Simulation summary

At the hybrid DFT (HSE06) level, rhombohedral SnPd$_{3}$Se$_{5}$ (space group R3) shows a calculated band gap of 0.00 eV.